amorphous In-Zn-O with In:Zn = 2:1, In atom (bonded to 5 O; 2.69 Å from the defect) at interstitial H (charge -1; as a hydroxyl; nearest metals In at 2.4 Å, In at 2.7 Å, In at 2.7 Å, In at 3.3 Å and In at 3.4 Å); HSE06 on r2SCAN geometries (remark: such values missed their lab check, which had only other elements; a learned potential made the glass; it may ionize in a larger cell; metals trap two of the electrons, and in HSE06 such forms are almost never as stable as charge +1); ¹¹⁵In C_Q: 181 MHz
a-InGaZnO (In:Ga:Zn = 1:3:6), In atom (bonded to 5 O at 2.10 to 2.18 Å), melt-quench model no. 5, without defects; r²SCAN (remark: such values missed their lab check, which had only other elements; a learned potential made the glass); ¹¹⁵In C_Q: 330 MHz; quadrupole asymmetry parameter η: 0.47
amorphous In2O3, In atom (bonded to 6 O; 3.83 Å from the defect) at an O vacancy (charge 0; the missing O was bonded to 4 In; nearest metals In at 2.0 Å, In at 2.1 Å, In at 2.3 Å, In at 2.8 Å and In at 3.4 Å); LAK on r2SCAN geometries (remark: such values missed their lab check, which had only other elements; a learned potential made the glass; the structure isn't a minimum in HSE06; it may ionize in a larger cell); ¹¹⁵In C_Q: 179 MHz
amorphous In-Zn oxide (In:Zn = 1:2), In atom (bonded to 5 O; 3.28 Å from the defect) at an O vacancy (charge +2; the missing O was bonded to 5 Zn; nearest metals Zn at 2.0 Å, Zn at 2.1 Å, Zn at 2.1 Å, Zn at 2.5 Å and Zn at 2.5 Å); LAK on r2SCAN geometries (remark: such values missed their lab check, which had only other elements; a learned potential made the glass; includes a lasting rearrangement of the glass); ¹¹⁵In C_Q: -173 MHz
amorphous In-Ga-Zn oxide (In:Ga:Zn = 10:1:1), In atom (bonded to 5 O at 2.05 to 2.28 Å), defect-free, quenched sample 5; r²SCAN (remark: such values missed their lab check, which had only other elements; a learned potential made the glass); ¹¹⁵In C_Q: 159 MHz; quadrupole asymmetry parameter η: 0.36
amorphous In-Zn oxide (In:Zn = 5:1), In atom (bonded to 6 O at 2.13 to 2.42 Å), defect-free, quenched sample 6; HSE06 on r2SCAN geometries (remark: such values missed their lab check, which had only other elements; a learned potential made the glass); ¹¹⁵In C_Q: 246 MHz
a-InGaZnO (In:Ga:Zn = 1:3:2), In atom (bonded to 6 O; 3.62 Å from the defect) at an O vacancy holding one H (charge -1; as H on metal; the missing O was bonded to 2 Ga and 1 Zn; nearest metals Ga at 1.6 Å, Zn at 1.7 Å, Ga at 1.9 Å, Ga at 2.9 Å and Zn at 3.4 Å); LAK on r2SCAN geometries (remark: such values missed their lab check, which had only other elements; a learned potential made the glass; it may ionize in a larger cell; metals trap two of the electrons, and in HSE06 such forms are almost never as stable as charge +1); ¹¹⁵In C_Q: 124 MHz
amorphous In-Ga-O with In:Ga = 1:1, In atom (bonded to 5 O at 2.05 to 2.48 Å), melt-quench model no. 7, without defects; HSE06 on r2SCAN geometries (remark: such values missed their lab check, which had only other elements; a learned potential made the glass); ¹¹⁵In C_Q: 231 MHz
amorphous In-Ga-Zn oxide (In:Ga:Zn = 5:1:6), In atom (bonded to 5 O and 1 H; to 6 O without the defect; 2.08 Å from the defect) at an O vacancy with one H 2.5 Å away (charge -1; as H on metal; the missing O was bonded to 3 In; the metals nearest to the vacant site are In at 1.9 Å, In at 2.2 Å, In at 2.4 Å, In at 2.5 Å and Ga at 3.6 Å); r²SCAN (remark: such values missed their lab check, which had only other elements; a learned potential made the glass; it may ionize in a larger cell; metals trap two of the electrons, and in HSE06 such forms are almost never as stable as charge +1; includes a lasting rearrangement of the glass); ¹¹⁵In C_Q: 243 MHz; quadrupole asymmetry parameter η: 0.89
a-InGaZnO (In:Ga:Zn = 2:3:1), In atom (bonded to 5 O at 2.08 to 2.27 Å), melt-quench model no. 7, without defects; HSE06 on r2SCAN geometries (remark: such values missed their lab check, which had only other elements; a learned potential made the glass); ¹¹⁵In C_Q: 336 MHz
amorphous In-Zn-O with In:Zn = 1:1, In atom (bonded to 6 O at 2.04 to 2.48 Å), melt-quench model no. 7, without defects; r²SCAN (remark: such values missed their lab check, which had only other elements; a learned potential made the glass); ¹¹⁵In C_Q: -397 MHz; quadrupole asymmetry parameter η: 0.07
amorphous In-Ga-Zn oxide (In:Ga:Zn = 2:1:3), In atom (bonded to 5 O; 3.08 Å from the defect) (the higher in coupling of 2 such) at an O vacancy with one H 3.6 Å away (charge -1; as H on metal; the missing O was bonded to 1 In, 2 Ga and 1 Zn; the metals nearest to the vacant site are Ga at 1.3 Å, In at 1.7 Å, Zn at 2.7 Å, Ga at 3.1 Å and Zn at 3.3 Å); LAK on r2SCAN geometries (remark: such values missed their lab check, which had only other elements; a learned potential made the glass; metals trap two of the electrons, and in HSE06 such forms are almost never as stable as charge +1); ¹¹⁵In C_Q: 182 MHz
amorphous In-Ga-Zn oxide (In:Ga:Zn = 2:1:2), In atom (bonded to 4 O; 3.58 Å from the defect) at an O vacancy with one H 2.2 Å away (charge -1; as H on metal; the missing O was bonded to 2 In and 1 Zn; the metals nearest to the vacant site are Zn at 1.7 Å, In at 2.0 Å, In at 2.4 Å, Zn at 2.9 Å and Ga at 3.5 Å); LAK on r2SCAN geometries (remark: such values missed their lab check, which had only other elements; a learned potential made the glass; metals trap two of the electrons, and in HSE06 such forms are almost never as stable as charge +1); ¹¹⁵In C_Q: 315 MHz
amorphous In-Ga-Zn oxide (In:Ga:Zn = 4:1:1), In atom (bonded to 5 O at 2.06 to 2.30 Å), defect-free, quenched sample 6; HSE06 on r2SCAN geometries (remark: such values missed their lab check, which had only other elements; a learned potential made the glass); ¹¹⁵In C_Q: -309 MHz
a-InGaZnO₄ (cooling rate 3 K/ps), In atom (bonded to 5 O; 2.86 Å from the defect) at an O vacancy (charge +2; the missing O was bonded to 2 In and 1 Ga; nearest metals Ga at 2.3 Å, In at 2.5 Å, Zn at 2.6 Å, In at 2.9 Å and Zn at 3.2 Å); r²SCAN (remark: such values missed their lab check, which had only other elements; a learned potential made the glass; includes a lasting rearrangement of the glass; the sign means little, as η is near 1); ¹¹⁵In C_Q: -106 MHz; quadrupole asymmetry parameter η: 0.99
a-InGaZnO (In:Ga:Zn = 3:1:2), In atom (bonded to 6 O; 2.75 Å from the defect) at an O vacancy holding two H (charge +2; as one H on metal and a hydroxyl; the missing O was bonded to 1 In and 2 Zn; nearest metals Zn at 1.9 Å, Zn at 2.0 Å, In at 2.1 Å, In at 3.3 Å and Ga at 3.4 Å); LAK on r2SCAN geometries (remark: such values missed their lab check, which had only other elements; a learned potential made the glass); ¹¹⁵In C_Q: 368 MHz
a-InGaZnO (In:Ga:Zn = 1:2:1), In atom (bonded to 6 O at 2.03 to 2.46 Å), melt-quench model no. 7, without defects; HSE06 on r2SCAN geometries (remark: such values missed their lab check, which had only other elements; a learned potential made the glass); ¹¹⁵In C_Q: -259 MHz
a-InGaZnO (In:Ga:Zn = 3:2:1), In atom (bonded to 6 O at 2.06 to 2.51 Å), melt-quench model no. 5, without defects; r²SCAN (remark: such values missed their lab check, which had only other elements; a learned potential made the glass); ¹¹⁵In C_Q: -220 MHz; quadrupole asymmetry parameter η: 0.36
amorphous In-Ga-O with In:Ga = 2:1, In atom (bonded to 5 O at 2.07 to 2.33 Å), melt-quench model no. 8, without defects; r²SCAN (remark: such values missed their lab check, which had only other elements; a learned potential made the glass); ¹¹⁵In C_Q: 378 MHz; quadrupole asymmetry parameter η: 0.78
a-InGaZnO (In:Ga:Zn = 3:1:1), In atom (bonded to 6 O; 3.78 Å from the defect) at an O vacancy (charge +2; the missing O was bonded to 2 In and 1 Ga; nearest metals Ga at 2.1 Å, In at 2.2 Å, In at 2.3 Å, In at 3.2 Å and Zn at 3.3 Å); LAK on r2SCAN geometries (remark: such values missed their lab check, which had only other elements; a learned potential made the glass; includes a lasting rearrangement of the glass; the sign means little, as η is near 1); ¹¹⁵In C_Q: 97 MHz
a-InGaZnO (In:Ga:Zn = 1:1:2), In atom (bonded to 5 O; 2.69 Å from the defect) at interstitial H (charge +1; as a hydroxyl; nearest metals Ga at 2.5 Å, In at 2.6 Å, In at 2.7 Å, Ga at 2.9 Å and Zn at 3.0 Å); HSE06 on r2SCAN geometries (remark: such values missed their lab check, which had only other elements; a learned potential made the glass); ¹¹⁵In C_Q: -257 MHz
amorphous In-Zn oxide (In:Zn = 1:3), In atom (bonded to 5 O; 3.64 Å from the defect) at an O vacancy holding one H (charge -1; as H on metal; the missing O was bonded to 1 In and 3 Zn; nearest metals In at 1.7 Å, Zn at 1.9 Å, Zn at 2.0 Å, Zn at 2.2 Å and Zn at 3.1 Å); r²SCAN (remark: such values missed their lab check, which had only other elements; a learned potential made the glass; it may ionize in a larger cell; metals trap two of the electrons, and in HSE06 such forms are almost never as stable as charge +1); ¹¹⁵In C_Q: 313 MHz; quadrupole asymmetry parameter η: 0.32
a-InGaZnO (In:Ga:Zn = 1:4:1), In atom (bonded to 4 O at 2.00 to 2.09 Å), melt-quench model no. 6, without defects; r²SCAN (remark: such values missed their lab check, which had only other elements; a learned potential made the glass); ¹¹⁵In C_Q: 189 MHz; quadrupole asymmetry parameter η: 0.67
a-InGaZnO (In:Ga:Zn = 5:1:3), In atom (bonded to 5 O at 2.02 to 2.34 Å), melt-quench model no. 5, without defects; r²SCAN (remark: such values missed their lab check, which had only other elements; a learned potential made the glass); ¹¹⁵In C_Q: -339 MHz; quadrupole asymmetry parameter η: 0.38
amorphous In-Ga-O with In:Ga = 1:2, In atom (bonded to 6 O; to 5 O without the defect; 2.85 Å from the defect) at an O vacancy (charge +2; the missing O was bonded to 3 In and 1 Ga; nearest metals In at 2.3 Å, In at 2.3 Å, Ga at 2.5 Å, In at 2.9 Å and Ga at 3.6 Å); HSE06 on r2SCAN geometries (remark: such values missed their lab check, which had only other elements; a learned potential made the glass; includes a lasting rearrangement of the glass); ¹¹⁵In C_Q: 239 MHz
amorphous In-Ga-O with In:Ga = 3:1, In atom (bonded to 5 O at 2.03 to 2.23 Å), melt-quench model no. 5, without defects; HSE06 on r2SCAN geometries (remark: such values missed their lab check, which had only other elements; a learned potential made the glass; the sign means little, as η is near 1); ¹¹⁵In C_Q: -265 MHz